Simulation summary

RPBE run on Ru impurity at the bcc-Mo Σ13(510)[001] STGB, Γ = 1/0.76 atoms/nm² (remark: only its sign in r2SCAN was checked against measurements) finished: Rice-Wang change in cleavage work per impurity atom (negative when embrittling), impurity left in place on cleavage = -0.26 eV
RPBE run on Ag at the Σ17 (410)[001] symmetric tilt grain boundary in fcc Cu, one solute atom per 0.79 nm² (remark: only its sign in r2SCAN was checked against measurements) finished: solute-induced change in the work of separation per solute atom in the Rice-Wang model, lowest-energy site on either fracture surface (negative = embrittling) = -0.03 eV
RPBE run on S impurity at the (101̄1) symmetric tilt boundary with [12̄10] tilt axis in hexagonal close-packed Ru, Γ = 1/0.66 atoms/nm² (remark: only its sign in r2SCAN was checked against measurements) finished: Rice-Wang change in cleavage work per impurity atom (negative when embrittling), impurity left in place on cleavage = -2.69 eV
RPBE run on theta-phase CuAl₂, (101)[010] symmetric tilt GB, Cl on Al site, Γ = 1/0.92 atoms/nm² (remark: not checked against measurements; a lower structure of the clean boundary exists) finished: solute-induced change in the work of separation per solute atom in the Rice-Wang model, lowest-energy site on either fracture surface (negative = embrittling) = -1.72 eV